Calculated properties

When tetragonal GaIn2Sb3(100) (I-4m2) (9.0 Å thick film) is calculated with PBEsol+D3(BJ), the calculated band gap is 0.49 eV.